Lu₅ScAl₂N in No. 107
functional: PET-OMAD-S (machine-learned potential)
v_t (polycrystal): 2.149 km/s
Debye temperature derived from elastic moduli: 257.1 K

PtTeCl2 in P21/m, Sb substituting for Pt, 1 in 8
functional: rVV10
total magnetization of the cell: 1 Bohr magnetons
maximum atom-resolved spin moment: 0.181 Bohr magnetons

Sc2In3AlN6 in P31m, Si substituting for N (next to 3 In and 1 Sc), 1 in 18
functional: PBEsol
remark: doubtful: the moment doesn't fit the electron count, so bands are partly filled on this k-mesh
computed width of the largest electronic gap close to E_F: 0.529 eV
computed E_LUMO − E_HOMO: 0.000 eV

CrRu₃(001) in No. 59, thickness t = 4.6 Å
functional: HSE06
electronic density of states near the Fermi level (within about 0.2 eV): 0.910 states/eV per atom

Ca₂ScAg₃ in No. 123
functional: PET-OMAD-S (machine-learned potential)
compression modulus: 51 GPa

ordered Cd₀.₅Hg₀.₅Se₀.₅Te₀.₅ in No. 156, neutral mercury-on-tellurium antisite defect (Hg_{Te}) (next to 1 Cd and 3 Hg), supercell size: 32 atoms, reference: pure elements
functional: HSE06
remark: doubtful: it includes the strain energy of another functional's geometry
defect formation enthalpy ΔH_f: 1.82 eV

Ba₂ZnAgPb₂ in No. 12
functional: PBEsol
electronic density of states near the Fermi level (within about 0.4 eV): 0.708 states/eV per atom
alloy formation enthalpy from the P63/mmc parent compounds BaZnPb and BaAgPb: -8.478 meV/atom

UCu2As2 in P-3m1
functional: rVV10
magnetic moment: 0.40 μB per atom

SrPt₂CuGa in No. 119, cadmium substitutional on copper (Cd_{Cu}), site fraction 1/5
functional: r2SCAN
ΔE_sub: -0.23 eV

AgAlS₂(010) in No. 33, thickness t = 7.9 Å
functional: mBEEF
VBM depth below vacuum: 6.45 eV

KCoCl₃(101̄0) in No. 194, thickness t = 17.7 Å
functional: PBEsol
magnetic moment: 0.60 μB per atom

Hf2Ta2V3C7 in R3m, N substituting for C (site 5 of 7), 14.3% N
functional: PBEsol
electronic density of states near the Fermi level (within about 0.4 eV): 0.371 states/eV per atom

ordered Sn₀.₂₅Ge₀.₇₅ in No. 122
functional: HSE06
remark: doubtful
computed band gap: 0.23 eV

MnNi2Al3, (110) film, about 8 Å thick, with Zn for the outermost Al
functional: PBEsol
remark: doubtful
spin polarisation in the vicinity of the Fermi level: -13.72 %

TiCo₅(100) in No. 65, thickness t = 3.5 Å
functional: PBEsol+DMFT
largest persistent d-electron local moment in the paramagnet: 1.232 Bohr magnetons
largest instantaneous d-shell moment m_inst: 1.721 Bohr magnetons
m*/m_band: 3.999

RhCo₄Ga₅(110) in No. 123, thickness t = 4.1 Å
functional: HISS
computed band gap: 0.00 eV

In₂Se₅ in No. 87
functional: r2SCAN
electron band mass: 0.22 m0

MgZn2S2Te in Imm2, (100) surface, 10.0 Å film
functional: PBEsol+U
VBM depth below vacuum: 5.27 eV

ordered In₀.₂₅Ga₀.₅Al₀.₂₅P in No. 111, silicon substitutional on gallium (Si_{Ga}), site fraction 1/8
functional: PET-OMat-S (machine-learned potential)
ΔE_sub: 0.75 eV

Cu₂O₃ in No. 43
functional: HSE06
unit-cell parameter a: 9.547 Å
b: 11.67 Å
c-axis length: 3.587 Å
volumetric mass density: 5.821 g/cm^3
mean nearest-neighbour (NN) spacing: 1.799 Å
minimum distance between any two atoms: 1.780 Å

Zn₂NBr(100) in No. 33, thickness t = 9.3 Å
functional: SOGGA
VBM depth below vacuum: 5.62 eV

KGaH₂(001) in No. 63, thickness t = 4.5 Å
functional: HSE06
remark: doubtful: it includes the strain energy of another functional's geometry
surface energy per unit area: 0.41 J m⁻²

L12 Pt₃Sn in No. 221, cadmium substitutional on tin (Cd_{Sn}), site fraction 1/8
functional: BLYP
remark: doubtful: it includes the strain energy of another functional's geometry
ΔE_sub: 0.07 eV

MnRhCl₆ in No. 5, nanosheet, 2 layers thick
functional: HSE06
computed band gap: 1.30 eV